## orthorhombic In3GeO6(110) surface [Cmc21]
r²SCAN results
IP: 5.63 eV

## inverse spinel MgGa2O4 [Imma]
r²SCAN results
bulk modulus: 197 GPa
experiment: MgGa2O4 (spinel, Fd-3m): bulk modulus = 192 GPa (single crystal, 298 K, calculated from measured stiffnesses)

## rhombohedral CuBi3 [R-3m]
r2SCAN+rVV10 results
heat of formation: 0.18 eV per atom

## cubic Sc3GaN [Pm-3m], neutral N vacancy (V_N), N-rich
r²SCAN results
defect formation enthalpy ΔHf: 5.46 eV

## FeCrTeO6 [P42nm]
r2SCAN+U results
heat of formation: -1.71 eV per atom

## rhombohedral Sc2Zr5O13 [R3]
DD-RSH-CAM with spin-orbit coupling results
theoretical band-gap energy: 6.55 eV

## rhombohedral ordered Mg0.8Zn0.2Se [R3m], Li at the Zn position (Li_Zn)
the study of a defect (r2SCAN+rVV10, against HSE06's band edges, with one trapped carrier's self-interaction removed) results
formation energy of the defect with the Fermi level at mid-gap, under growth conditions that favour it: 0.14 eV

## hexagonal Cu3Ga [P63/mmc]
r²SCAN results
volume per atom: 12.2 Å^3/atom

## monoclinic Y2Zr2N3 [C2/m]
the RPA on formation and cohesion (on r2SCAN's orbitals) results
remark: from hcp Zr
formation energy from exact exchange plus RPA correlation (EXX+RPA): -1.60 eV per atom

## orthorhombic Mg3WN4 [Pmn21], wavelength: 589
HSE06 results
refractive index n at 589 nm from the HSE06 band structure: 2.23
double refraction at 589 nm calculated from HSE06 hybrid-functional bands: 0.032

## Ag3InAl2Te6 [I-4], (110) surface
HSE06, as a correction to r2SCAN+rVV10 results
ionization energy (HSE06): 5.59 eV
EA (HSE06, most stable surface): 3.75 eV

## monoclinic Cu5SiO4(10-2) surface [P21/c]
r²SCAN results
specific surface energy: 0.54 J/m2

## monoclinic LiYSiO4 [P21/c]
a calculation of Ce³⁺'s light (r2SCAN+U ΔSCF and a learned potential's force constants) results
spectral width of each of the two Ce³⁺ luminescence bands at T = 300 K: 325 meV

## monoclinic Hf2TiN2(010) surface [C2/m]
r²SCAN results
remark: on (010), with the saddle 0.65 eV below the gas
r2SCAN E_act for surface dissociation of H2O (gas-phase initial state): 0.00 eV

## Sr16LaY7Ta8O48 [I4/m]
r²SCAN results
volume per atom: 14.3 Å^3/atom

## triclinic Ca5Ge3O11 [P-1]
r2SCAN+rVV10 results
bulk modulus: 78 GPa